Simulation summary

| formula | system | theory | remark | result |
|---|---|---|---|---|
| a-In–Ga–Zn–O with cation ratio In:Ga:Zn = 2:1:1 | Zn atom (neighbours O at 1.90, 1.91, 2.05 and 2.31 Å; nearest metal Ga at 3.21 Å; 3.06 Å from the defect) at an O vacancy (charge +2; the missing O was bonded to 3 In and 1 Zn; nearest metals In at 2.1 Å, In at 2.4 Å, Zn at 2.5 Å, In at 2.8 Å and Zn at 3.1 Å) | DFT-r2SCAN | such values missed their lab check; a learned potential made the glass; includes a lasting rearrangement of the glass | C_Q (e²qQ/h) of ⁶⁷Zn 32.2 MHz; EFG asymmetry parameter η 0.79 |
| one Sn atom on a free-standing octahedral (1T) SnS2 monolayer missing one S atom from its upper face | relaxed adsorption geometry, approach from above | r2SCAN+rVV10 | - | net Bader charge of Sn 0.80 e; Hirshfeld atomic spin moment, Sn 0.00 μ_B; total magnetic moment 0 μ_B; nearest-neighbor Sn–S distance 2.62 angstrom; closest Sn-Sn contact 2.85 angstrom |